Simulation summary

Within SCAN+rVV10, an As dopant on a Se site (next to 4 Cd) in Cd₃Hg₃S₄Se₂ in P3m1 (site fraction 1/6) (remark: doubtful: the moment doesn't fit the electron count, so bands are partly filled on this k-mesh) is found to have a cell spin magnetic moment of 0.579 μB and a maximum spin magnetic moment on a single atom of 0.193 μB.